Q: What does transition-state theory on optB88-vdW//r2SCAN+rVV10 give for trichloro(cyclopentadienyl)hafnium adsorbed on a full inhibitor layer of acetic acid (bound by AcOH + NH2* → C2H3O2* + NH3; 4.3 per nm²), less one molecule per cell, on a-Si3N4 surface bearing 4.3 NH2 groups and 4.3 NH groups per nm² (1.16 nm² cell) (remark: not checked against measurements; one patch of a glass that a learned potential made; the slab has a lower form; with estimated vibrations)?
A: The Arrhenius activation energy of molecular desorption (250 °C) is 1.50 eV, the log10 of the rate constant of molecular desorption in s⁻¹ (150 °C) is 1.7, the log10 of the rate constant of molecular desorption in s⁻¹ (250 °C) is 5.1 and the log10 of the rate constant of molecular desorption in s⁻¹ (350 °C) is 7.4.